When KAgF4 (I4/mcm) is calculated with DFT (r2SCAN), the bulk modulus is 28 GPa.
When anti-bixbyite Ca3N2 is calculated with DFT (r2SCAN), the bulk modulus is 73 GPa.
We ran DFT (r2SCAN) on AlRuMn2 (F-43m) and found that its bulk modulus is 147 GPa.
We ran DFT (r2SCAN) on Ti2FeRu3Rh2B2 (P2/m) and found that its bulk modulus is 252 GPa.